(11-20)-oriented ordered In0.5Ga0.25Al0.25Sb surface in No. 160, film thickness 11.4 Å
functional: GGA-PBE
surface energy: 0.4 J/m2

ordered AlP0.75As0.25 in No. 38, biaxially strained by -1.2% in the (001) plane
functional: LDA
lattice constant a: 3.838 Å
lattice constant b: 7.675 Å
lattice constant c: 11.12 Å

ordered GaAs0.5Sb0.5 in No. 156, neutral Sb on the Ga site (next to 1 As and 3 Sb), 36-site supercell, all Δμ = 0 relative to the elemental phases
functional: LDA
remark: doubtful: it includes the strain energy of another functional's geometry
formation energy: 1.8 eV

ordered Hf0.5Ti0.5SiGe in No. 3
functional: PET-OMat-S (machine-learned potential)
volume: 16 Å³/atom

Hg3SeTe2 in P3m1, (11-20) surface, 9.1 Å film
functional: LDA
remark: doubtful: it includes the strain energy of another functional's geometry
surface energy: 0.3 J/m2

Cd2HgSe2S in No. 156
functional: r²SCAN
bulk modulus: 54 GPa

ordered Ge0.75Sn0.25 in No. 31
functional: GGA-PBEsol
formation energy: 0.0 eV/atom

NaLiTaNbO6 in R3
functional: LDA
remark: doubtful
hole mass (harmonic mean over directions): 2.152 m_e